BaNiS<sub>2</sub> (space group No. 129), +1% uniaxial strain parallel to [001] by PBE => mean transverse strain -0.119 %
PbMgO2 (space group P4mm) by rev-vdW-DF2 => density 6.248 g/cm³, mean distance to the nearest neighbour 2.104 Å, lattice constant a 3.993 Å, lattice constant c 4.393 Å, mean distance from the Mg site to its 4 nearest neighbours 2.024 Å
aluminum nitride by PBEsol => elastic Debye temperature 918.8 K; vs measured: Debye temperature = 1150 K (298 K)
L12 MgAg<sub>3</sub> (space group No. 221) by CHGNet 0.3.0 (machine-learned potential) => longitudinal speed of sound in a polycrystal 3.080 km/s, transverse speed of sound in a polycrystal 1.309 km/s, elastic Debye temperature 167.7 K
PtNi<sub>3</sub>GeSi<sub>3</sub> (space group No. 6), under biaxial strain of -1.2% in the (010) plane by PBEsol => longest distance from Ge to its first shell of neighbours 2.563 Å, strain normal to the (010) plane 1.428 %
tin monoxide, two-dimensional structure by PBEsol => mean electron effective mass 0.92 m_e
mercuric oxide (space group No. 160) by PBE => shear modulus (Hill average) 5.16 GPa, Young's modulus (Hill average) 15.14 GPa, energy relative to the zinc blende structure 0.08 meV/atom, Poisson's ratio (Hill average) 0.469, longitudinal speed of sound in a polycrystal 3.014 km/s, transverse speed of sound in a polycrystal 0.732 km/s
RuCo<sub>3</sub>Si<sub>4</sub> (space group No. 146), under biaxial strain of +0.75% in the (0001) plane by CHGNet 0.3.0 (machine-learned potential) => volume 11.5 Å³/atom